Calculations on the Sc-F pair (ScHf–FO) in ordered Hf0.5Zr0.5O2 (Pc, #7) (polar orthorhombic phase, Hf and Zr in alternate (001) planes, charge -1, spin 1/2, on the O site with 2 Hf and 1 Zr at a mean 2.11 Å, about C1 symmetry, nucleus: Zr with 7 O at 2.02 to 2.30 Å, 3.52 Å from the atom with the most spin) with PBEsol on HSE06 geometries (remark: hardly checked against measurements for such a metal; the orbital term is left out, and may be large; the isotropic part lacks core polarization) yield an axial ⁹¹Zr hyperfine coupling b (A∥ = a + 2b) of 0.52 MHz.
With r²SCAN on HSE06 geometries, we obtain for the P-Al pair (PSi–AlSi) in ZrSiO4 (I41/amd, #141) (charge +1, spin 1/2, about Cs symmetry, nucleus: Zr with 8 O at 2.07 to 2.30 Å, 2.23 Å from the atom with the most spin) (remark: the isotropic part lacks core polarization; in a test radical the isotropic part was over 25% off the all-electron value) an axial ⁹¹Zr hyperfine coupling b (A∥ = a + 2b) of 0.53 MHz.
With DD-PBE0 on HSE06 geometries, we obtain for the N-N pair (NO–NO) in monoclinic ZrO2 (charge -1, spin 1/2, on the O site with 4 Zr at a mean 2.21 Å and the O site with 4 Zr at a mean 2.21 Å, about Ci symmetry, nucleus: Zr with 6 O at 2.07 to 2.27 Å and 1 N at 2.27 Å, 2.27 Å from the atom with the most spin, mean of 2 alike) (remark: this charge is never the stable one; the isotropic part lacks core polarization) an axial ⁹¹Zr hyperfine coupling b (A∥ = a + 2b) of -3.24 MHz.
Calculations on the Zr-O pair (ZrAl–ON) in 2H-AlN (charge 0, spin 1, about Cs symmetry, nucleus: Zr with 4 N at 2.10 to 2.69 Å and 1 O at 2.21 Å, part of the defect and with the most spin) with DD-PBE0 on HSE06 geometries (remark: hardly checked against measurements for such a metal; the ground state is unsure; the orbital term is left out, and may be large; the isotropic part lacks core polarization) yield an axial ⁹¹Zr hyperfine coupling b (A∥ = a + 2b) of -7.03 MHz.
Calculations on the Zr-Ti pair (ZrHf–TiHf) in monoclinic HfO2 (charge -2, spin 1, about C1 symmetry, nucleus: Zr with 7 O at 1.96 to 2.31 Å, part of the defect, 3.91 Å from the atom with the most spin) with DD-PBE0 on HSE06 geometries (remark: hardly checked against measurements for such a metal; the isotropic part lacks core polarization) yield an axial ⁹¹Zr hyperfine coupling b (A∥ = a + 2b) of 0.45 MHz.